DFT results

1. α-quartz SiO2, interstitial copper (Cu_i), charge +2, spin 1/2, about C1 symmetry, nucleus: O with 2 Si at 1.65 to 1.67 Å and 1 Cu at 2.23 Å, 2.23 Å from the atom with the most spin: r²SCAN on HSE06 geometries (remark: the sign means little, as η is near 1) ¹⁷O nuclear quadrupole coupling e²Qq/h 4.64 MHz
2. m-HfO2, carbon-for-oxygen substitution neighboring a fluorine-for-oxygen substitution (C_O–F_O), charge +2, spin 1/2, on the O site with 3 Hf at a mean 2.08 Å and the O site with 3 Hf at a mean 2.08 Å, about C1 symmetry, nucleus: O with 3 Hf at 2.05 to 2.13 Å, 2.77 Å from the atom with the most spin: PBEsol on HSE06 geometries (remark: the sign means little, as η is near 1) ¹⁷O nuclear quadrupole coupling e²Qq/h 0.52 MHz